Simulation summary

IrNiSn4 (space group P4/mmm) / HISS / volume 20.2 Å³/atom
ordered InAs0.8Sb0.2 (space group R3m) / r2SCAN / density 5.543 g/cm³ / mean distance to the nearest neighbour 2.660 Å / lattice constant a 4.385 Å / lattice constant c 53.73 Å / mean distance from the In site to its 4 nearest neighbours 2.687 Å
Ga2AlP2As (space group Cm), +1.6% [100] uniaxial strain / r²SCAN+rVV10 / calculated smallest direct gap 1.645 eV
Au3SF2 (space group Immm), +2.4% uniaxial strain along [100] / vdW-DF2 / calculated band gap 0.00 eV
Ti2Ge3C5 (space group R3m), constrained to the Ti2Si3C5 lattice / DD-RSH-CAM / calculated smallest direct gap 2.339 eV
CuRhPt2Al4 (space group P4mm) / r2SCAN / volume 13.8 Å³/atom
ordered BeHgSe0.5S1.5 (space group Pm) / optPBE-vdW / transverse speed of sound in a polycrystal 2.146 km/s / elastic Debye temperature 259.5 K
Ti2MoCu (space group Fm-3m) / LDA (remark: without LO-TO splitting) / highest zone-center phonon frequency 259 cm-1
Nb4Rh4Sn3Sb (space group P-43m) / r2SCAN (remark: without LO-TO splitting) / highest zone-center phonon frequency 223 cm-1
Cu2SbPS8 (space group C2) / r²SCAN+D4 / calculated band gap 0.95 eV
ordered Sc0.375In0.375Al0.25N (space group P2/m), -3% [010] uniaxial strain / CAM-B3LYP / calculated smallest direct gap 6.345 eV
Ga2AlN2Sb (space group Cm) / HISS+SOC / calculated band gap 0.00 eV
ZrSnNi4 (space group F-43m), under 2.5 GPa / r2SCAN / lattice constant a 6.836 Å / density 9.246 g/cm³ / mean distance to the nearest neighbour 2.553 Å / mean distance from the Sn site to its 16 nearest neighbours 2.866 Å
SnSiSe3 (space group R-3) / r2SCAN (remark: doubtful: it relaxed to a cell whose proportions differ from the given one's by over 8%) / elastic constant C33 11.75 GPa / elastic constant C44 5.23 GPa / highest zone-centre vibration of the computed cell 387.9 cm⁻¹ / Poisson's ratio (Hill average) 0.279 / longitudinal speed of sound in a polycrystal 2.900 km/s / transverse speed of sound in a polycrystal 1.605 km/s
ordered Sr0.5Ca0.5AuP (space group P-3m1) / LDA / calculated band gap 0.00 eV
Sr2NbSnO6 (space group I4/m) / PBEsol / density of states within about 0.2 eV of the Fermi level 0.188 states/eV per atom
Ni8Sn (space group I4/mmm) / PBEsol+DMFT / largest lasting moment of a d shell in the paramagnet 0.241 μB / largest instantaneous moment of a d shell 1.024 μB / mass enhancement of the quasiparticles 2.004
Ag3In2GaO6 (space group C2/m) / PBEsol / bulk modulus 133 GPa
RbScGeCl6 (space group P312), -0.75% biaxial strain in the (10-10) plane / HSE06 (remark: without LO-TO splitting) / highest zone-center phonon frequency 305 cm-1
PbBrI (space group R-3m), (0001)-plane biaxial strain: -2% / HSE06+D3 / calculated smallest direct gap 2.910 eV / energy relative to the unstrained cell 3.083 meV/atom / mean in-plane stress, positive in tension -0.604 GPa
α-V2O5 / r2SCAN (remark: doubtful: two programs disagree under PBEsol) / static dielectric constant 16.6; vs expt.: static permittivity 14
ScV3B8 (space group P6/mmm) / r²SCAN+D3(BJ) / volume 8.1 Å³/atom
Ti3SiGe4 (space group Amm2), constrained to the Sn3SiGe4 lattice / r2SCAN / density of states within about 0.2 eV of the Fermi level 0.775 states/eV per atom
Pd2AuInSn (space group P3m1) / r2SCAN / resistivity times mean free path, ρλ (along c) 14.21 10⁻¹⁶ Ω m²